Calculated properties

- VHfCN (space group P4/mmm), +1% biaxial strain in the (001) plane: MACE-MPA-0 (machine-learned potential) energy difference ΔE with respect to the unstrained lattice 3.743 meV/atom, ⟨σ_∥⟩ (tension positive) 5.412 GPa
- CuPt-ordered In0.5Al0.5P (space group #160): DFT-PBE (remark: without LO-TO splitting) top zone-centre optical mode 408 1/cm
- LaNi2Si2 (space group #139): DFT (r2SCAN) density of electronic states g(E) within roughly 0.2 eV on either side of the Fermi level 0.703 states/eV per atom
- MgCd2Sn3O6 (space group #99): DFT (r2SCAN) (remark: doubtful: it includes the strain energy of another functional's geometry) formation energy from the elements -1.3 eV atom⁻¹
- MnS (space group #119), (001) biaxial strain, ε = -1%: r2SCAN+rVV10 net magnetization 0.0 μB per atom
- β-GaSe, +3.38% shear, axes [1-100] and [0001]: PET-OMat-S+D3(BJ) (machine-learned potential) energy difference ΔE with respect to the unstrained lattice 0.705 meV/atom, shear stress component 0.257 GPa
- KBiF6 (space group #132): DFT-PBEsol formation energy from the elements -2.2 eV atom⁻¹
- Cs2BaSnI6 (space group P4/m): PET-OMat-S (machine-learned potential) formation energy from the elements -1.4 eV atom⁻¹